First-principles data

tetragonal Hf2Zr4AgAu (No. 123) / DFT (LDA) (remark: doubtful: it includes the strain energy of another functional's geometry) / E_mix (ref. HfZr2Ag and HfZr2Au, both P4/mmm) -2.159 meV/atom